Compound & Case & Method & Remark & (+1/0) charge transition level above the a-SiO$_2$ VBM [eV] & (+1/0) charge transition level below the CBM of amorphous SiO$_2$ [eV] \\
\hline
C interstitial near the interface of SiO$_2$ on both c-plane faces of 4H-SiC (model no. 3) & 3.6 Å into the 4H-SiC from interface 2, the C face, (000-1), of 4H-SiC against SiO2, bonded to 1 C + 3 Si at charge +2, bonded to 1 C + 3 Si at charge -2 & HSE & one site in one model; this method missed its lab check & 4.20 & 3.28 \\